DFT results

r2SCAN meta-GGA run on ZrFe2Cu [No. 63] finished: net moment = 1.06 μB/atom
r2SCAN meta-GGA run on Pd5C3Bi [No. 164] finished: energy of formation = 0.15 eV/atom